1. Sr6GaN5 (P63/mcm): PET-OMAD-S (machine-learned potential) ΔHf -0.71 eV per atom
2. PbMg3S2Se2 (Cmmm): r2SCAN+D3(BJ) ΔHf -1.29 eV per atom
3. YCr2Ni3 (P6/mmm): PBE ΔHf -0.06 eV per atom
4. Pb5GeS4Se2 (C2/m): SevenNet-l3i5 (machine-learned potential) ΔHf -0.47 eV per atom
5. PtNiSi (F-43m): WC (remark: doubtful: it includes the strain energy of another functional's geometry) ΔHf -0.20 eV per atom
6. In4NP2Sb (P-4m2): PET-OMAD-S (machine-learned potential) ΔHf 0.01 eV per atom
7. Sr5Sb3O12 (P-1): MACE-MPA-0 (machine-learned potential) ΔHf -2.39 eV per atom
8. Zn5HgSe6 (P3m1): LDA ΔHf -0.58 eV per atom
9. ordered Ta0.5Nb1.5SiC3 (P3m1): PBEsol (remark: doubtful: it includes the strain energy of another functional's geometry) ΔHf 0.05 eV per atom
10. KPdS6I (P312): PBEsol ΔHf 0.12 eV per atom
11. quaternary Heusler MnFeCoSi: LDA ΔHf -0.36 eV per atom
12. ordered Hf0.5Ti0.5S2 (I-4m2): PBEsol (remark: doubtful: it includes the strain energy of another functional's geometry) ΔHf -1.31 eV per atom